First-principles data

Crystal & Space group & System & Theory & Remark & Result \\
\hline
diamond cubic Si & Fd3̄m & Te_Si–S_Si center, 0 charge state, C_3v configuration & HSE06 at r²SCAN's lattice & - & mean bond length d_S–Si from the defect S to its 3 nearest Si atoms (64-atom host supercell, 1×1×1 k-mesh) 2.312 Å \\
ZrSi₂ & Cmcm & diffusion of interstitial boron, B on the Si site with that atom kicked out in the ground state, at the highest saddle point for 3D diffusion, where B has 3 Si and 3 Zr neighbors & r2SCAN & - & QTAIM atomic charge q(B) -1.88 e; volume of the B atom's Bader basin 12.3 Å³ \\
adsorbed Si₂H₆ → adsorbed SiH₃SiH₂ + adsorbed H on Co/Si-terminated CoSi(100) bearing 2.6 acac ligands per nm² & - & 1.56 nm² cell, acac: acetylacetonate & harmonic transition-state theory on optB88-vdW//rev-vdW-DF2 & the same calculation in rev-vdW-DF2 missed its lab check on clean surfaces' barriers & base-10 logarithm of the per-site reverse rate constant in s⁻¹ at 300 °C and unit coverages 8.7; log10 of the probability of reaction per impinging gas molecule at 300 °C, provided the layer does not block it -1.9 \\
NiSi & Pnma & unsupported (001) film with a thickness of 1.11 nm, made, slab of 16 atomic layers cleaved to leave Si 0.59 Å above the underlying Ni plane on each face, upper face carrying an ordered array of 5.9 O adatoms per nm² & PBEsol on rescaled r²SCAN geometries & this method missed its lab check on elements' work functions & mean work function φ (upper and lower surfaces) 4.96 eV \\
O vacancy near the interface in Al₂O₃/SiO₂/Si(001) & - & 2.2 Å on the a-SiO₂ side of interface 3, the second one between SiO₂ and Al₂O₃, at a site bonded to 1 Al + 1 Si & HSE06 & one site in one model; this method missed its lab check & effective Hubbard correlation energy U of the defect at charge +1 -1.34 eV \\
amorphous 1:1:2 indium-gallium-zinc oxide & - & nearest metal to an H on metal at an O vacancy holding one H (charge -1; with two electrons trapped on metals) & HSE06 ΔSCF on r²SCAN geometries & not checked against measurements; a learned potential made the glass; most sites may ionize in a larger cell; some sites include a lasting rearrangement of the glass; most sites are probably less stable than at charge +1 & dispersion (1 s.d.) of gallium 2p core-level shifts among the 10 such sites occupied by gallium 0.27 eV \\
GaP & F4̄3m & As_Ga at the P core of the 30° Shockley partial dislocation, Burgers vector 1/6⟨112⟩, line along ⟨110⟩, glide plane (111), core structure: glide set, with its core atoms paired along the line, one defect per 15.4 Å of line & r2SCAN & this method missed its lab check in Si & dislocation binding energy for a Fermi level 0.29 eV above the valence band maximum, positive if attractive 0.49 eV; dislocation binding energy for a Fermi level 1 eV above the valence band maximum, positive if attractive 1.21 eV \\
CH3CHOH adsorbed on Mo(110) precovered with 1.1 PhMe per nm² & - & 1.75 nm² cell & optB88-vdW//rev-vdW-DF2 & the same calculation in rev-vdW-DF2 missed its lab check on clean surfaces; the clean surface's cell may differ in width & shift in adsorption energy vs. the clean surface (positive if weaker) 0.06 eV \\